1. MgAg4In in C2/m: DFT (r2SCAN) absolute value of the nuclear quadrupole coupling constant of indium 42.6 MHz, maximum indium nuclear quadrupole resonance (NQR) frequency 6.74 MHz